Simulation summary

r2SCAN+SOC predicts that In2Ga2P3Sb (No. 38) has a mean atomic volume of 25.0 A^3/atom.
rVV10 predicts that HfTiSe4 (No. 10) (at 4 GPa) has a mean atomic volume of 22.2 A^3/atom.